Calculated properties

* chalcopyrite CuGaSe$_2$ in I$\bar{4}$2d, substitutional silver on the copper site, 1 in 8: DFT-PBEsol length of lattice vector a 5.615 Å, c 11.10 Å, mean distance between the dopant and its 4 nearest neighbours 2.552 Å, volume change per atom 1.575 %
* CuZnO$_2$ in P3m1, substitutional chlorine on the oxygen site (site 2 of 6), 1 in 18: DFT (r2SCAN) length of lattice vector a 3.227 Å, c 15.87 Å, mean distance between the dopant and its 4 nearest neighbours 2.393 Å, volume change per atom 3.572 %
* Zr$_3$TiN$_4$ in Pm$\bar{3}$m: DFT-PBE length of lattice vector a 4.526 Å
* Ag2NiSn, (100) film, about 9 Å thick (on the ordered crystal's own axes): DFT-PBEsol length of lattice vector a 4.811 Å, cell parameter along the b axis 5.888 Å, average nearest-neighbor distance 2.690 Å, height difference Δz between the highest and lowest atoms 7.118 Å
* TiNiSi$_2$ in P4/mmm, substitutional palladium on the nickel site, 12.5% Pd: DFT (LDA) length of lattice vector a 3.777 Å, c 3.467 Å, mean distance between the dopant and its 12 nearest neighbours 2.664 Å, volume change per atom 1.538 %
* AgCu5Sn2 in Amm2, Au substituting for Cu (site 1 of 3), 20% Au: DFT-PBEsol length of lattice vector a 4.348 Å, cell parameter along the b axis 5.771 Å, c 9.911 Å, mean distance between the dopant and its 12 nearest neighbours 2.819 Å, volume change per atom 6.229 %
* Ag in C2/m: DFT-PBE length of lattice vector a 4.116 Å, cell parameter along the b axis 4.174 Å, c 2.909 Å, density 10.05 g cm⁻³, average nearest-neighbor distance 2.909 Å, β angle of the conventional unit cell 134.5 degrees; vs observed: Ag (Fm-3m): density = 10.49 g/cm³ (>99% pure)
* GeSi3O8 in C2: DFT-PBEsol length of lattice vector a 7.096 Å, cell parameter along the b axis 7.090 Å, c 6.990 Å